Computed values

With CCSD(T)//ωB97X-D3(BJ), we obtain for the gas-phase reaction of SiCl2(CH3)(N(CH3)2) with HCl giving SiCl3N(CH3)2 and CH4 (remark: the same calculation in ωB97M-V missed its lab check on activation energies) an enthalpic barrier at 298 K from infinitely separated reactants along the singlet reaction path of 199.1 kJ mol⁻¹. With PW6B95-D3(BJ)//ωB97X-D3(BJ), we obtain for the gas-phase abstraction Cu(P(CH3)3)(acac) + O → Cu(CH3C(O)CHC(CH2)O)(P(CH3)3) + OH (acac: acetylacetonate) (remark: the same calculation in ωB97M-V missed its lab check on activation energies; the saddle lies below the separated products) an enthalpy barrier at 298 K with respect to the free reactants on the triplet potential energy surface of -52.9 kJ mol⁻¹. With PW6B95-D3(BJ)//ωB97X-D3(BJ), we obtain for the gas-phase protolysis SiH3N(CH3)2 + CH3CH(CH3)OH → SiH2(N(CH3)2)(OCH(CH3)2) + H2 (remark: the same calculation in ωB97M-V missed its lab check on activation energies) an enthalpic barrier at 298 K from infinitely separated reactants along the singlet reaction path of 106.4 kJ mol⁻¹. With PBE0-D3(BJ)//ωB97X-D3(BJ), we obtain for the gas-phase oxidative addition Pt(CH2CHCH2)2 + N2H4 → Pt(CH2CHCH2)2(NH2)2 (remark: the same calculation in ωB97M-V missed its lab check on activation energies; spin-contaminated) an enthalpic barrier at 298 K from infinitely separated reactants along the singlet reaction path of 211.4 kJ mol⁻¹. Calculations on the gas-phase silylation Ni(tmeda)Cl2 + SiH4 → Ni(tmeda)(SiH3)Cl + HCl (tmeda: tetramethylethylenediamine) with ωB97M-V//ωB97X-D3(BJ) (remark: not checked against measurements) yield an enthalpic barrier at 298 K from infinitely separated reactants along the singlet reaction path of 155.2 kJ mol⁻¹. With ωB97M-V//ωB97X-D3(BJ), we obtain for the gas-phase protolysis Ru(Me-amd)2(CO)2 + (CH3)3CNH2 → Ru((CH3)3CNH)(Me-amd)(CO)2 + HMe-amd (HMe-amd: N,N'-dimethylacetamidine, Me-amd: N,N'-dimethylacetamidinate) (remark: this method missed its lab check on activation energies; the saddle lies below the separated products) an enthalpic barrier at 298 K from infinitely separated reactants along the singlet reaction path of -23.2 kJ mol⁻¹. Calculations on CoCl2 + SiH(CH3)3 → CoHCl + SiCl(CH3)3 (gas-phase ligand exchange) with PW6B95-D3(BJ)//ωB97X-D3(BJ) (remark: not checked against measurements; the saddle lies below the separated products) yield a 298 K activation enthalpy along the spin-quartet route from the free reactants of 43.2 kJ mol⁻¹. Calculations on CH3OH oxidative addition at Rh(Me-amd)(CO)2 forming RhH(Me-amd)(CH3O)(CO)2 in the gas phase (Me-amd: N,N'-dimethylacetamidinate) with PBE0-D3(BJ)//ωB97X-D3(BJ) (remark: the same calculation in ωB97M-V missed its lab check on activation energies) yield an enthalpic barrier at 298 K from infinitely separated reactants along the singlet reaction path of 171.5 kJ mol⁻¹.